Calculated properties

r2SCAN+U run on HfNpAcO6 (P-31c, #163) finished: formation energy = -3.59 eV atom⁻¹
r2SCAN run on GaIn2Sr6 (Fmmm, #69) finished: cell volume per atom = 39.8 Å3/atom
r2SCAN run on WTi2Mg (P4/mmm, #123) finished: bare intraband plasma frequency ħω_p = 3.48 eV, lowest principal unscreened plasma frequency = 2.87 eV, energy of the lowest plasmon mode = 15.09 eV, solar absorptance α_s (opaque) = 44 %, visible light transmittance of a 10 nm film = 21 %, hyperbolic spectral bandwidth Δ(ħω) = 0.00 eV
r2SCAN run on Cu2AgSiSe4 (I-42m, #121) finished: mean Bader basin volume V_Bader of Ag = 22.1 Å³, mean Bader basin volume V_Bader of Cu = 14.9 Å³, mean Bader basin volume V_Bader of Si = 9.3 Å³, mean Bader basin volume V_Bader of Se = 28.5 Å³
r2SCAN run on Zr2Co3Si5 (Ibam) finished: electron occupation of the 4d subshell per zirconium atom = 3.2, centre of gravity of the occupied Zr 4d states with respect to the Fermi energy = -2.95 eV, electron occupation of the 3d subshell per cobalt atom = 8.1, centre of gravity of the occupied Co 3d states with respect to the Fermi energy = -2.29 eV, electron occupation of the 3p subshell per silicon atom = 2.9, centre of gravity of the occupied Si 3p states with respect to the Fermi energy = -4.53 eV
r2SCAN+rVV10 run on K3CeNp3S8 (R-3m) finished: density of states at the Fermi energy = 0.56 per eV per atom
r2SCAN run on TiCu4Au (F-43m) finished: DOS at the Fermi level (SOC included) = 0.76 per eV per atom
r2SCAN run on ThCr2Si2-type Co2SmP2 finished: interband imaginary permittivity ε″ at 0.5 eV = 24, interband imaginary permittivity ε″ at 0.75 eV = 20, interband imaginary permittivity ε″ at 1 eV = 18, interband imaginary permittivity ε″ at 1.25 eV = 27, interband imaginary permittivity ε″ at 1.5 eV = 22, interband imaginary permittivity ε″ at 2 eV = 16
r2SCAN+rVV10 run on NiTaS5 (Cmcm, #63) finished: calculated band gap = 0.00 eV
r2SCAN run on SnBaGe3O9 (P-6c2, #188) finished: band gap E_g neglecting spin-orbit coupling (r2SCAN) = 3.72 eV
r2SCAN+rVV10 shifted to the HSE06 gap run on C12H10Cl2N2S2 (P21/c, #14) finished: long-wavelength refractive index = 1.87, optical permittivity ε_opt = 3.51, optical constant n at 589 nm = 1.96, double refraction at long wavelengths = 0.284, birefringence at 589 nm = 0.362, reciprocal dispersive power = 13
r2SCAN run on Y6As2PS3 (C2/m, #12) finished: volume-normalized absorption cross section of a small nanosphere in water (400–700 nm) = 8.6 μm²/μm³, volume-normalized absorption cross section of a small nanosphere in water (700–1350 nm) = 31 μm²/μm³